Computed values

At the r2SCAN on HSE06 geometries level, Al on Hf's site next to W on Hf's site in monoclinic HfO2 (P21/c) (charge -1, spin 1, about C1 symmetry, nucleus: Hf with 7 O at 2.03 to 2.26 Å, 3.57 Å from the atom with the most spin) (remark: hardly checked against measurements for such a metal; the isotropic part lacks core polarization) shows an A_iso(¹⁷⁷Hf) of 5.18 MHz and a dipolar ¹⁷⁷Hf hyperfine coupling constant T (A∥ = a_iso + 2T) of 0.25 MHz.